Simulation summary

NbVTe2Cl6O2F8 in Pm / r²SCAN+rVV10 / shear modulus: 13 GPa / Young's modulus: 32 GPa
In3Sn(PF6)3Cl2 in P1 / r²SCAN+rVV10 / shear modulus: 5 GPa / Young's modulus: 13 GPa
cubic AuGa2 in Fm-3m / r²SCAN / shear modulus: 19 GPa / Young's modulus: 54 GPa
hexagonal Ta2ZnC in P63/mmc / GGA-PBEsol / shear modulus: 108 GPa / Young's modulus: 275 GPa
Mg5ZrAg4In2 in P4/mmm / r²SCAN / shear modulus: 33 GPa / Young's modulus: 85 GPa
ZnAl2O4 spinel in Fd-3m / r²SCAN / shear modulus: 110 GPa / Young's modulus: 282 GPa [lab value: shear modulus 95.1 GPa (gahnite, Voigt-Reuss-Hill average, Brillouin scattering), Young's modulus 242 GPa (spinel, ceramic, fully dense)]
half-Heusler YPtSb / r²SCAN / shear modulus: 53 GPa / Young's modulus: 136 GPa
NaPbZrVO6 in R3m / r²SCAN / shear modulus: 30 GPa / Young's modulus: 82 GPa